Simulation summary

titanium vanadium oxide Ti₂VO₄ [#43], start: r²SCAN+U; spin-polarised G0W0 from r²SCAN+U; E(lowest empty d) − E_CBM (G0W0, r2SCAN+U starting point): 0.00 eV
Li3CrO4 [Pmn21], start: r²SCAN+U; spin-polarised G0W0 from r²SCAN+U; E(lowest empty d) − E_CBM (G0W0, r2SCAN+U starting point): 0.00 eV